r2SCAN predicts that Pd2Ca2Sb [C2/c] has a plasma energy of 2.24 eV, an rms Fermi velocity ⟨v_F²⟩^(1/2) of 3.44 ×10⁵ m/s, a resistivity–mean free path product (ρλ) of 36.1 ×10⁻¹⁶ Ω m², a lowest plasma frequency ωp of 2.02 eV, an ωp,max of 2.62 eV and a figure of merit ρλ along the optimal transport axis of 29.0 ×10⁻¹⁶ Ω m². r2SCAN+rVV10 predicts that Y4SnTe2S [Imma] has a plasma energy of 3.17 eV, an rms Fermi velocity ⟨v_F²⟩^(1/2) of 5.28 ×10⁵ m/s, a resistivity–mean free path product (ρλ) of 27.5 ×10⁻¹⁶ Ω m², a lowest plasma frequency ωp of 2.89 eV, an ωp,max of 3.35 eV and a figure of merit ρλ along the optimal transport axis of 25.2 ×10⁻¹⁶ Ω m².